Computed values

Q: What does PBEsol give for Al at the Σ3 (111)[1-10] symmetric tilt grain boundary in bcc W (1.44 solute atoms per nm²) (remark: the same calculation in r2SCAN missed its lab check)?
A: The energy change on moving the solute from its most stable bulk W site to the most stable segregation site (negative if bound) is -0.31 eV.